Simulation summary

Within HSE06-D3(BJ)//r2SCAN+rVV10, the reaction O-BCl2* + H → O-BCl* + HCl (ligand's removal by a hydrogen atom; following O-H* + BCl3 → O-BCl2* + HCl; the grafted B is bonded to one O of the surface) on α-cristobalite SiO2(101) with 4.9 single silanols per nm² (1.63 nm² cell) (remark: not checked against measurements) is found to have an activation barrier (from the adsorbed state) of 0.96 eV, a transition-state energy (relative to the separated reactants) of 0.91 eV, a reverse barrier (from the adsorbed products) of 0.63 eV and an overall barrier (largest rise from any state to a later one, desorption included) of 0.96 eV.